Computed values

- second intermediate of Ga-P bond breaking in the aqueous etching of GaP by H3PO4 (modeled with the Ga(OH)2(H2O)-PH2 cluster), no further explicit waters, etchant at 1 mol/L, a path on which the metal first binds the new group; at this point: with the bond whole and a new group other than water on the metal: ωB97M-V/SMD//B3LYP-D4 Wiberg bond index of the Ga–P bond to the leaving group 0.71, net atomic charge of the gallium centre from intrinsic atomic orbitals 1.22 e, partial charge on the leaving phosphorus from intrinsic atomic orbital analysis 0.33 e